formula; symmetry; system; method; remark; result
chalcopyrite BeSnAs2; I-42d; temperature: 300, mass of: Sn, mass: 72.6; Boltzmann equation in r2SCAN+rVV10, with Sn's mass set to 72.6; -; "directionally averaged κ_L at room temperature from the r2SCAN phonon BTE with one element's mass altered 31.05 W m⁻¹ K⁻¹; largest eigenvalue of κ_lat (r2SCAN, phonon BTE, T = 300 K, one element's mass altered) 32.73 W m⁻¹ K⁻¹; κ_lat along the lowest-conductivity axis (T = 300 K, BTE, r²SCAN, mass of one atomic species changed) 27.70 W m⁻¹ K⁻¹; lattice thermal conductivity anisotropy κ_max/κ_min at room temperature with one element's mass changed (BTE, r2SCAN) 1.18; κ_lat (avg., isotopically pure, 300 K, r2SCAN-BTE, mass of one element modified) 31.93 W m⁻¹ K⁻¹; mean phonon Γ/ω at room temperature (r2SCAN BTE, atomic mass of one species altered) 0.33 %"
MgBe2Se3; Cc; temperature: 300, mass of: Mg, mass: 9.0; Boltzmann equation in r2SCAN+rVV10, with Mg's mass set to 9; -; "directionally averaged κ_L at room temperature from the r2SCAN phonon BTE with one element's mass altered 22.65 W m⁻¹ K⁻¹; largest eigenvalue of κ_lat (r2SCAN, phonon BTE, T = 300 K, one element's mass altered) 23.62 W m⁻¹ K⁻¹; κ_lat along the lowest-conductivity axis (T = 300 K, BTE, r²SCAN, mass of one atomic species changed) 21.93 W m⁻¹ K⁻¹; lattice thermal conductivity anisotropy κ_max/κ_min at room temperature with one element's mass changed (BTE, r2SCAN) 1.08; κ_lat (avg., isotopically pure, 300 K, r2SCAN-BTE, mass of one element modified) 27.49 W m⁻¹ K⁻¹; mean phonon Γ/ω at room temperature (r2SCAN BTE, atomic mass of one species altered) 0.50 %"
MgSnAsP; I212121; temperature: 300, mass of: As, mass: 31.0; Boltzmann equation in r2SCAN+rVV10, with As's mass set to 31; -; "directionally averaged κ_L at room temperature from the r2SCAN phonon BTE with one element's mass altered 15.76 W m⁻¹ K⁻¹; largest eigenvalue of κ_lat (r2SCAN, phonon BTE, T = 300 K, one element's mass altered) 16.94 W m⁻¹ K⁻¹; κ_lat along the lowest-conductivity axis (T = 300 K, BTE, r²SCAN, mass of one atomic species changed) 14.78 W m⁻¹ K⁻¹; lattice thermal conductivity anisotropy κ_max/κ_min at room temperature with one element's mass changed (BTE, r2SCAN) 1.15; κ_lat (avg., isotopically pure, 300 K, r2SCAN-BTE, mass of one element modified) 16.52 W m⁻¹ K⁻¹; mean phonon Γ/ω at room temperature (r2SCAN BTE, atomic mass of one species altered) 0.85 %"
AlGeO3; P-31m; temperature: 300, mass of: Al, mass: 115.0; Boltzmann equation in r2SCAN, with Al's mass set to 115; -; "directionally averaged κ_L at room temperature from the r2SCAN phonon BTE with one element's mass altered 37.90 W m⁻¹ K⁻¹; largest eigenvalue of κ_lat (r2SCAN, phonon BTE, T = 300 K, one element's mass altered) 44.15 W m⁻¹ K⁻¹; κ_lat along the lowest-conductivity axis (T = 300 K, BTE, r²SCAN, mass of one atomic species changed) 25.41 W m⁻¹ K⁻¹; lattice thermal conductivity anisotropy κ_max/κ_min at room temperature with one element's mass changed (BTE, r2SCAN) 1.74; κ_lat (avg., isotopically pure, 300 K, r2SCAN-BTE, mass of one element modified) 38.34 W m⁻¹ K⁻¹; mean phonon Γ/ω at room temperature (r2SCAN BTE, atomic mass of one species altered) 0.85 %"
RaMn2P2; I4/mmm; temperature: 300, mass of: P, mass: 74.9; Boltzmann equation in r2SCAN, with P's mass set to 74.9; without scattering by spins; "directionally averaged κ_L at room temperature from the r2SCAN phonon BTE with one element's mass altered 4.74 W m⁻¹ K⁻¹; largest eigenvalue of κ_lat (r2SCAN, phonon BTE, T = 300 K, one element's mass altered) 5.67 W m⁻¹ K⁻¹; κ_lat along the lowest-conductivity axis (T = 300 K, BTE, r²SCAN, mass of one atomic species changed) 2.89 W m⁻¹ K⁻¹; lattice thermal conductivity anisotropy κ_max/κ_min at room temperature with one element's mass changed (BTE, r2SCAN) 1.96; κ_lat (avg., isotopically pure, 300 K, r2SCAN-BTE, mass of one element modified) 4.74 W m⁻¹ K⁻¹; r2SCAN phonon thermal conductivity in the a direction at room temperature from Boltzmann transport theory with one element's mass artificially altered 5.67 W m⁻¹ K⁻¹"
NaNbS2; P63/mmc; temperature: 300, grain: 20, mass of: Na, mass: 63.5; Boltzmann equation in r2SCAN, with Na's mass set to 63.5; -; "directionally averaged κ_L at room temperature from the r2SCAN phonon BTE with one element's mass altered 11.56 W m⁻¹ K⁻¹; largest eigenvalue of κ_lat (r2SCAN, phonon BTE, T = 300 K, one element's mass altered) 15.27 W m⁻¹ K⁻¹; κ_lat along the lowest-conductivity axis (T = 300 K, BTE, r²SCAN, mass of one atomic species changed) 4.15 W m⁻¹ K⁻¹; lattice thermal conductivity anisotropy κ_max/κ_min at room temperature with one element's mass changed (BTE, r2SCAN) 3.68; κ_lat (avg., isotopically pure, 300 K, r2SCAN-BTE, mass of one element modified) 11.71 W m⁻¹ K⁻¹; mean phonon Γ/ω at room temperature (r2SCAN BTE, atomic mass of one species altered) 0.61 %"
ordered Mg0.5Hg0.5Te; I-42d; temperature: 300, mass of: Hg, mass: 24.3; Boltzmann equation in r2SCAN+rVV10, with Hg's mass set to 24.3; -; "directionally averaged κ_L at room temperature from the r2SCAN phonon BTE with one element's mass altered 1.91 W m⁻¹ K⁻¹; largest eigenvalue of κ_lat (r2SCAN, phonon BTE, T = 300 K, one element's mass altered) 1.98 W m⁻¹ K⁻¹; κ_lat along the lowest-conductivity axis (T = 300 K, BTE, r²SCAN, mass of one atomic species changed) 1.77 W m⁻¹ K⁻¹; lattice thermal conductivity anisotropy κ_max/κ_min at room temperature with one element's mass changed (BTE, r2SCAN) 1.12; κ_lat (avg., isotopically pure, 300 K, r2SCAN-BTE, mass of one element modified) 1.93 W m⁻¹ K⁻¹; mean phonon Γ/ω at room temperature (r2SCAN BTE, atomic mass of one species altered) 4.55 %"
B3 AlP; -; temperature: 300, mass of: Al, mass: 204.4; Boltzmann equation in r2SCAN, with Al's mass set to 204.4; -; "directionally averaged κ_L at room temperature from the r2SCAN phonon BTE with one element's mass altered 121.97 W m⁻¹ K⁻¹; largest eigenvalue of κ_lat (r2SCAN, phonon BTE, T = 300 K, one element's mass altered) 121.97 W m⁻¹ K⁻¹; κ_lat along the lowest-conductivity axis (T = 300 K, BTE, r²SCAN, mass of one atomic species changed) 121.97 W m⁻¹ K⁻¹; lattice thermal conductivity anisotropy κ_max/κ_min at room temperature with one element's mass changed (BTE, r2SCAN) 1.00; κ_lat (avg., isotopically pure, 300 K, r2SCAN-BTE, mass of one element modified) 121.97 W m⁻¹ K⁻¹; mean phonon Γ/ω at room temperature (r2SCAN BTE, atomic mass of one species altered) 0.10 %"
AgGa3As2Se2; C2; temperature: 300, mass of: Ag, mass: 300.0; Boltzmann equation in r2SCAN, with Ag's mass set to 300; -; "directionally averaged κ_L at room temperature from the r2SCAN phonon BTE with one element's mass altered 3.30 W m⁻¹ K⁻¹; largest eigenvalue of κ_lat (r2SCAN, phonon BTE, T = 300 K, one element's mass altered) 3.71 W m⁻¹ K⁻¹; κ_lat along the lowest-conductivity axis (T = 300 K, BTE, r²SCAN, mass of one atomic species changed) 2.95 W m⁻¹ K⁻¹; lattice thermal conductivity anisotropy κ_max/κ_min at room temperature with one element's mass changed (BTE, r2SCAN) 1.26; κ_lat (avg., isotopically pure, 300 K, r2SCAN-BTE, mass of one element modified) 3.33 W m⁻¹ K⁻¹; mean phonon Γ/ω at room temperature (r2SCAN BTE, atomic mass of one species altered) 1.60 %"
wurtsalt ZnZrN2; P3m1; temperature: 300, grain: 20, mass of: N, mass: 4.0; Boltzmann equation in r2SCAN, with N's mass set to 4; -; "directionally averaged κ_L at room temperature from the r2SCAN phonon BTE with one element's mass altered 9.92 W m⁻¹ K⁻¹; largest eigenvalue of κ_lat (r2SCAN, phonon BTE, T = 300 K, one element's mass altered) 10.50 W m⁻¹ K⁻¹; κ_lat along the lowest-conductivity axis (T = 300 K, BTE, r²SCAN, mass of one atomic species changed) 8.77 W m⁻¹ K⁻¹; lattice thermal conductivity anisotropy κ_max/κ_min at room temperature with one element's mass changed (BTE, r2SCAN) 1.20; κ_lat (avg., isotopically pure, 300 K, r2SCAN-BTE, mass of one element modified) 10.33 W m⁻¹ K⁻¹; mean phonon Γ/ω at room temperature (r2SCAN BTE, atomic mass of one species altered) 2.40 %"
ordered Mg0.25Cd0.75Se; P-43m; temperature: 300, mass of: Cd, mass: 200.6; Boltzmann equation in r2SCAN+rVV10, with Cd's mass set to 200.6; -; "directionally averaged κ_L at room temperature from the r2SCAN phonon BTE with one element's mass altered 4.01 W m⁻¹ K⁻¹; largest eigenvalue of κ_lat (r2SCAN, phonon BTE, T = 300 K, one element's mass altered) 4.01 W m⁻¹ K⁻¹; κ_lat along the lowest-conductivity axis (T = 300 K, BTE, r²SCAN, mass of one atomic species changed) 4.01 W m⁻¹ K⁻¹; lattice thermal conductivity anisotropy κ_max/κ_min at room temperature with one element's mass changed (BTE, r2SCAN) 1.00; κ_lat (avg., isotopically pure, 300 K, r2SCAN-BTE, mass of one element modified) 4.09 W m⁻¹ K⁻¹; mean phonon Γ/ω at room temperature (r2SCAN BTE, atomic mass of one species altered) 2.20 %"
Mg2ZnTe3; Cc; temperature: 300, mass of: Mg, mass: 65.4; Boltzmann equation in r2SCAN, with Mg's mass set to 65.4; -; "directionally averaged κ_L at room temperature from the r2SCAN phonon BTE with one element's mass altered 9.99 W m⁻¹ K⁻¹; largest eigenvalue of κ_lat (r2SCAN, phonon BTE, T = 300 K, one element's mass altered) 10.63 W m⁻¹ K⁻¹; κ_lat along the lowest-conductivity axis (T = 300 K, BTE, r²SCAN, mass of one atomic species changed) 9.54 W m⁻¹ K⁻¹; lattice thermal conductivity anisotropy κ_max/κ_min at room temperature with one element's mass changed (BTE, r2SCAN) 1.11; κ_lat (avg., isotopically pure, 300 K, r2SCAN-BTE, mass of one element modified) 10.25 W m⁻¹ K⁻¹; mean phonon Γ/ω at room temperature (r2SCAN BTE, atomic mass of one species altered) 1.06 %"